We ran HISS on the F-H pair (F_{O}–Hᵢ) in HZO (Pc) (on the O site with 1 Hf + 2 Zr neighbours at a mean 2.11 Å, net spin 1 μB at charge -1 and 0 μB at charge -2) (remark: one charge is never the lowest (negative U); the host also self-traps holes; such values missed their lab check) and found that its classical (Franck-Condon) emission energy for radiative hole capture at charge -2 is 4.32 eV.
When the N-O pair (N_{C}–O_{C}) in 4H-silicon carbide (P6₃mc) (on the hexagonal site of C and the hexagonal site of C, net spin 1 μB at charge +2 and 0 μB at charge +1, in a metastable form at charge +1) is calculated with DD-r2SCAN (remark: the pair isn't bound at some charges; such values missed their lab check), the photon energy of vertical emission on electron capture at charge +2, if radiative is 0.85 eV, the vertical optical transition energy for electron ionization at q = +1 is 2.67 eV, the classical (Franck-Condon) emission energy for radiative hole capture at charge +1 is 0.84 eV and the E_opt (vertical), hole photoionization to the valence band from charge +2 is 2.65 eV.
We ran HSE06 on the Sn-vacancy pair (Sn_{C}–V_{C}) in carbon (Fd3̄m) (net spin 2 μB at charge 0 and 1 μB at charge -1) (remark: such energies were too low in their lab check) and found that its photon energy of vertical emission on electron capture at charge 0, if radiative is 2.97 eV, its vertical optical transition energy for electron ionization at q = -1 is 3.05 eV, its classical (Franck-Condon) emission energy for radiative hole capture at charge -1 is 2.24 eV and its E_opt (vertical), hole photoionization to the valence band from charge 0 is 2.32 eV.
We ran HSE06 on substitutional C on the O site in α-aluminium oxide (net spin 0 μB at charge +4 and 1 μB at charge +3) (remark: it has rearranged away from the named sites; the same atoms are lower as another defect; an unsure charge correction; such energies were too low in their lab check) and found that its photon energy of vertical emission on electron capture at charge +4, if radiative is 4.70 eV and its E_opt (vertical), hole photoionization to the valence band from charge +4 is 3.42 eV.
When the Si-vacancy pair (Si_{Hf}–V_{O}) in monoclinic hafnium dioxide (P2₁/c) (on the O site with 3 Hf neighbours at a mean 2.08 Å, net spin 1 μB at charge +1 and 0 μB at charge 0, in a metastable form at charge +1) is calculated with HISS (remark: one charge is never the lowest (negative U); the host also self-traps holes; such values missed their lab check), the classical (Franck-Condon) emission energy for radiative hole capture at charge 0 is 2.45 eV and the E_opt (vertical), hole photoionization to the valence band from charge +1 is 5.69 eV.
We ran DD-r2SCAN on In on Si's site next to interstitial Ni in diamond cubic Si (Fd-3m) (net spin 1 μB at charge 0 and 0 μB at charge -1, in a metastable form at charge 0) (remark: depends on the cell's size; such values missed their lab check) and found that its photon energy of vertical emission on electron capture at charge 0, if radiative is 0.90 eV, its vertical optical transition energy for electron ionization at q = -1 is 0.95 eV, its classical (Franck-Condon) emission energy for radiative hole capture at charge -1 is 0.20 eV and its E_opt (vertical), hole photoionization to the valence band from charge 0 is 0.24 eV.
We ran r2SCAN on a Ta interstitial defect in gallium(III) nitride (net spin 1 μB at charge +4 and 0 μB at charge +3, in a metastable form at charge +4) (remark: the same atoms are lower as another defect; an unsure charge correction; such energies were too low in their lab check) and found that its photon energy of vertical emission on electron capture at charge +4, if radiative is 1.43 eV and its E_opt (vertical), hole photoionization to the valence band from charge +4 is 0.93 eV.
We ran DD-r2SCAN on substitutional Ta on the Zr site in monoclinic zirconium oxide (net spin 0 μB at charge +1 and 1 μB at charge 0) (remark: such values missed their lab check) and found that its photon energy of vertical emission on electron capture at charge +1, if radiative is 0.25 eV and its vertical optical transition energy for electron ionization at q = 0 is 1.95 eV.
When substitutional Os on the Al site in aluminum nitride (net spin 1 μB at charge 0 and 2 μB at charge -1) is calculated with HISS (remark: such values missed their lab check), the photon energy of vertical emission on electron capture at charge 0, if radiative is 1.56 eV, the vertical optical transition energy for electron ionization at q = -1 is 3.09 eV, the classical (Franck-Condon) emission energy for radiative hole capture at charge -1 is 3.53 eV and the E_opt (vertical), hole photoionization to the valence band from charge 0 is 5.05 eV.
We ran r2SCAN on substitutional N on the O site in A-lanthanum(III) oxide (net spin 1 μB at charge 0 and 0 μB at charge -1) (remark: such energies were too low in their lab check) and found that its photon energy of vertical emission on electron capture at charge 0, if radiative is 1.80 eV and its vertical optical transition energy for electron ionization at q = -1 is 3.41 eV.
When substitutional Co on the Ga site in beta-gallia (C2/m) (on the Ga site with 6 O neighbours at a mean 2.00 Å, net spin 0 μB at charge 0 and 1 μB at charge -1, in a metastable form at charge -1) is calculated with DD-r2SCAN (remark: the spin is unsure; a lower electronic state was found; the host also self-traps holes; such values missed their lab check), the classical (Franck-Condon) emission energy for radiative hole capture at charge -1 is 2.06 eV and the E_opt (vertical), hole photoionization to the valence band from charge 0 is 5.07 eV.
We ran DD-r2SCAN on Cu on B's site in BN (F-43m) (net spin 1 μB at charge -1 and 0 μB at charge -2) (remark: such values missed their lab check) and found that its photon energy of vertical emission on electron capture at charge -1, if radiative is 1.97 eV, its vertical optical transition energy for electron ionization at q = -2 is 2.87 eV, its classical (Franck-Condon) emission energy for radiative hole capture at charge -2 is 3.81 eV and its E_opt (vertical), hole photoionization to the valence band from charge -1 is 4.71 eV.
We ran HISS on the Sn-vacancy pair (Sn_{Ga}–V_{Ga}) in gallium(III) arsenide (net spin 2 μB at charge 0 and 1 μB at charge -1) (remark: such values missed their lab check) and found that its photon energy of vertical emission on electron capture at charge 0, if radiative is 0.95 eV, its vertical optical transition energy for electron ionization at q = -1 is 1.46 eV, its classical (Franck-Condon) emission energy for radiative hole capture at charge -1 is 0.25 eV and its E_opt (vertical), hole photoionization to the valence band from charge 0 is 0.77 eV.
We ran DD-r2SCAN on substitutional F on the O site in C-type yttrium(III) oxide (net spin 1 μB at charge 0 and 0 μB at charge -1, in a metastable form at charge 0) (remark: it has rearranged away from the named sites; such values missed their lab check) and found that its photon energy of vertical emission on electron capture at charge 0, if radiative is 0.52 eV and its vertical optical transition energy for electron ionization at q = -1 is 2.21 eV.